{"formula": "zinc-blende SiGe(110)", "case": "4.0 Å film, hydrogen-capped", "xc": "PET-OMAD-S (machine-learned potential)", "surface energy relative to the bulk and H2 molecules [J/m²]": 0.216}
{"formula": "WSiC₂(112̄0)", "sg": "R3m", "case": "9.3 Å film", "xc": "PET-OMAD-S (machine-learned potential)", "surface energy [J/m²]": 2.2}
{"formula": "CuS (copper sulfide)", "sg": "Cmcm", "case": "(001) facet, 5.3 Å film", "xc": "LDA", "surface energy [J/m²]": 0.5}
{"formula": "BiVC2", "case": "sheet", "xc": "PBEsol", "lattice constant a [Å]": 3.334, "mean distance to the nearest neighbour [Å]": 2.016, "height between the outermost atoms [Å]": 3.425, "mean distance from Bi to its 3 nearest neighbours [Å]": 2.259}
{"formula": "Pt-Cd-Pb compound PtCdPb", "sg": "F4̄3m", "xc": "PBEsol", "volume [Å³ per atom]": 23}
{"formula": "NiWO4", "sg": "P2/c", "case": "(001) surface, 4.9 Å film", "xc": "PBEsol", "mean distance to the nearest neighbour [Å]": 1.808, "distance between the film's outermost nuclei [Å]": 4.253, "shortest distance between two atoms [Å]": 1.769}
{"formula": "Zr3Ta2C5", "sg": "C2/m", "case": "W substituting for Zr (site 2 of 2), 1 in 9", "xc": "r2SCAN", "density of states within about 0.4 eV of the Fermi level [states/eV per atom]": 0.245}
{"formula": "SnGeH", "case": "ultrathin sheet, with F for the outermost H", "xc": "PBE", "work function [eV]": 7.3}
{"formula": "Ir2NbVO8", "sg": "Pmmm", "case": "N substituting for O (next to 1 Ir and 2 Nb), 1 in 16", "xc": "LDA", "density of states within about 0.4 eV of the Fermi level [states/eV per atom]": 0.457, "spin polarisation near the Fermi level [%]": 22.81, "net spin moment of the cell [μB]": 1.337, "largest spin moment on one atom [μB]": 0.758}
{"formula": "MnVO₄ (manganese vanadium oxide)", "sg": "Pmn2₁", "xc": "WC", "remark": "doubtful: it includes the strain energy of another functional's geometry", "formation energy [eV per atom]": -2.1}
{"formula": "W₂MoO₉ (tungsten molybdenum oxide)", "sg": "Cmmm", "xc": "PBEsol", "volume [Å³ per atom]": 15}
{"formula": "PtPBr", "sg": "P3m1", "case": "neutral phosphorus monovacancy, 27-atom cell", "xc": "rev-vdW-DF2", "density of states within about 0.4 eV of the Fermi level [states/eV per atom]": 0.356}
{"formula": "otavite (CdCO₃)", "xc": "GLLB-SC", "hole mass (harmonic mean over directions) [m_e]": 1.653}
{"formula": "Al₃GaSb₄ (aluminum gallium antimonide)", "sg": "P3m1", "xc": "PBE", "volume [Å³ per atom]": 30}
{"formula": "orthorhombic ZnCl₂(010)", "case": "15.6 Å film", "xc": "PBEsol", "theoretical smallest direct gap [eV]": 3.531}
{"formula": "InP", "case": "(110) film, about 10 Å thick", "xc": "HSE06@PBE", "theoretical smallest direct gap [eV]": 1.819}
{"formula": "TaSiC₂", "sg": "P3m1", "case": "neutral silicon monovacancy (site 4 of 4), 48-atom cell, from the pure elements", "xc": "LDA", "remark": "doubtful: it includes the strain energy of another functional's geometry", "formation energy [eV]": 7.3}
{"formula": "Ga₂NP(112̄0)", "sg": "R3m", "case": "5.3 Å film", "xc": "PBE+D4", "ionization potential [eV]": 5.2}
{"formula": "TaWN₂ (tantalum tungsten nitride)", "sg": "P6̄m2", "case": "(112̄0) facet, 8.7 Å film", "xc": "PBE", "theoretical band gap [eV]": 0.0}
{"formula": "SrPtAs (strontium platinum arsenide)", "sg": "P6₃/mmc", "case": "(112̄0) facet, 6.5 Å film", "xc": "revPBE", "remark": "doubtful: it includes the strain energy of another functional's geometry", "surface energy [J/m²]": 0.9}
{"formula": "IrPtPd₂Si₄ (iridium platinum palladium silicide)", "sg": "Pm", "case": "neutral palladium monovacancy (next to 2 Pd, 2 Pt and 6 Si), 32-atom cell, from the pure elements", "xc": "PBEsol", "formation energy [eV]": 2.2}
{"formula": "LiInS₂ (lithium indium sulfide)", "sg": "R3m", "xc": "MACE-MPA-0 (machine-learned potential)", "lowest optical phonon at the zone centre (negative if imaginary) [cm⁻¹]": 72.48}
{"formula": "Sn3Se3S2O", "case": "sheet", "xc": "PET-OMat-S (machine-learned potential)", "energy of mixing from Sn3Se4S2 and Sn3S2O4 as such sheets [meV/atom]": 39.53}
{"formula": "SnGeSeTe(010)", "sg": "R3m", "case": "4.2 Å film", "xc": "PW91", "electron affinity [eV]": 4.0}